First-principles data

crystal & symmetry & method & E_above_hull [meV per atom] & E_coh [eV/atom] & theoretical density [g cm⁻³] \\
\hline
Na4BeH6 & Cc & r2SCAN & 43 & 2.27 & 1.15 \\